crystal; symmetry; theory; result
monoclinic Pb3(PO4)2; C2/c; r2SCAN+rVV10; "rms displacement of Pb along the a axis at 298 K 0.101 Å; square root of the b-axis mean-square displacement of Pb at 298 K 0.131 Å; u_rms,∥c(Pb, 298 K) 0.142 Å; rms displacement of P along the a axis at 298 K 0.084 Å; square root of the b-axis mean-square displacement of P at 298 K 0.104 Å; u_rms,∥c(P, 298 K) 0.097 Å"
SrZr(PO4)2; P-1; r²SCAN; low-frequency dielectric constant 9.9